monoclinic BrCa4ClH6 [#12]; r2SCAN; bulk modulus B: 46 GPa
tetragonal GaIr2SiY(100) [#129], 10.2 Å slab; r2SCAN; average nearest-neighbour interatomic distance: 2.519 angstrom; distance between the top and bottom atomic planes of the slab: 8.448 angstrom; shortest nearest-neighbor distance: 2.323 angstrom
Sc4Rh2NiGa [R-3m]; PET-OMat-S (machine-learned potential) (remark: without LO-TO splitting); top zone-centre optical mode: 246 cm^-1
tetragonal Ga9ScY2 [#123], neutral gallium vacancy (site 1 of 4), simulation box of 24 atoms; r2SCAN; density of states N(E) averaged over approximately EF ± 0.4 eV: 0.361 states/eV per atom
hexagonal TeZn [#181], substitutional lead on the zinc site, 1 in every 12 substituted; r²SCAN+rVV10 (remark: doubtful); substitution energy: 0.78 eV
tetragonal C27La2Nb25 [#139], dopant pair: middle; r2SCAN; density of states N(E) averaged over approximately EF ± 0.4 eV: 0.366 states/eV per atom
rhombohedral CuInS2 [#160], substitutional nitrogen on the sulfur site (next to 1 Cu and 3 In), 1 in every 14 substituted; r2SCAN; lattice parameter along the a axis: 3.870 angstrom; c lattice constant: 19.00 angstrom; ⟨d⟩ from the doped site to its 4 NNs: 2.121 angstrom; relative change in mean atomic volume: -3.362 %
tetragonal InPdZr6 [#139]; PBEsol; wavenumber of the lowest-lying optical phonon at the Brillouin zone centre (negative if imaginary): 73.26 cm^-1
Mo3WPt4 [Fmm2]; vdW-DF2; volume per atom: 16.7 Å³ per atom
orthorhombic Mg2O4Pd [#65]; DD-RSH-CAM; calculated largest energy gap near the Fermi level: 5.026 eV; calculated HOMO-LUMO gap: 5.026 eV
Mn4Pt2CuAg [C222]; r²SCAN+rVV10 (remark: not the ground state); formation enthalpy: -0.30 eV/atom
orthorhombic Ge2LaNi(001) [#63], 4.2 Å slab; PBEsol; density of states N(E) averaged over approximately EF ± 0.2 eV: 0.935 states/eV per atom